HSE06 gives W on Zn's site in zinc-blende ZnS in F-43m an emission linewidth at 300 K for electron capture by the +2 charge state of 0.30 eV.
HSE06 gives vanadium replacing Ga in ordered Ga0.5Al0.5Sb in P-4m2 (an ordered alloy) (remark: this method missed its lab check on levels) a photoluminescence linewidth at 300 K for recombination of a valence-band hole with the defect in charge state -1 of 0.21 eV.
DD-RSH-CAM predicts that Bi on Al's site in Al2SbAs in P-4m2 (an ordered alloy) has an emission linewidth at 300 K for electron capture by the +1 charge state of 0.21 eV.
HSE06 predicts that Pb replacing B (Pb_B) in Al7BN8 in Cm (an ordered alloy) (remark: a charge may not be stable; this method missed its lab check on levels) has a photoluminescence linewidth at 300 K for recombination of a valence-band hole with the defect in charge state 0 of 0.65 eV.
HSE06 gives Pb on Ga's site in GaAl3P4 in P-43m (an ordered alloy) (remark: this method missed its lab check on levels) a photoluminescence linewidth at 300 K for recombination of a valence-band hole with the defect in charge state 0 of 0.30 eV.
DD-RSH-CAM predicts that K replacing Al (K_Al) in YAl3N4 in Cm (an ordered alloy, on the 2a site with 4 N neighbours at a mean 1.95 Å) has an emission linewidth at 300 K for electron capture by the -1 charge state of 0.62 eV.
DD-RSH-CAM gives Mo replacing Al (Mo_Al) in ordered Ga0.875Al0.125As in F-43m (an ordered alloy) a photoluminescence linewidth at 300 K for recombination of a valence-band hole with the defect in charge state 0 of 0.24 eV.
DD-RSH-CAM predicts that copper incorporated on the dysprosium sublattice in cubic dysprosium oxide (on the 8a site with 6 O neighbours at a mean 2.28 Å) (remark: this method missed its lab check on levels) has an emission linewidth at 300 K for electron capture by the 0 charge state of 0.76 eV.
DD-RSH-CAM gives Rh on Cd's site in zinc-blende CdTe in F-43m (remark: may be too deep) a photoluminescence linewidth at 300 K for recombination of a valence-band hole with the defect in charge state -1 of 0.27 eV.
HSE06 gives a Cr interstitial (Cr_i) in ordered In0.5Al0.5P in P-4m2 (remark: a lower state may be missing; a less sure level; a charge may not be stable; this method missed its lab check on levels) an emission linewidth at 300 K for electron capture by the +2 charge state of 0.26 eV.
DD-RSH-CAM gives vanadium replacing Al in rhombohedral LaAlO3 in R-3c (remark: this method missed its lab check on levels) an emission linewidth at 300 K for electron capture by the +1 charge state of 0.78 eV.
HSE06 predicts that Co replacing Li (Co_Li) in LiNbO3-type LiTaO3 (remark: this method missed its lab check on levels) has an emission linewidth at 300 K for electron capture by the +2 charge state of 0.72 eV.
DD-RSH-CAM predicts that Ta on Si's site in zinc-blende GeSi in F-43m has a photoluminescence linewidth at 300 K for recombination of a valence-band hole with the defect in charge state -1 of 0.18 eV.
HSE06 predicts that Ba on Al's site in InAl7N8 in Cm (an ordered alloy, on the 2a site with 4 N neighbours at a mean 1.91 Å) (remark: not checked against measurements) has an emission linewidth at 300 K for electron capture by the 0 charge state of 0.55 eV.
DD-RSH-CAM predicts that Na on Sc's site in cubic Sc2O3 in Ia-3 (on the 8a site with 6 O neighbours at a mean 2.12 Å) (remark: a charge may not be stable) has an emission linewidth at 300 K for electron capture by the -1 charge state of 0.78 eV.
DD-RSH-CAM predicts that Pd on Ge's site in alpha-GeSe in Pnma has an emission linewidth at 300 K for electron capture by the 0 charge state of 0.26 eV.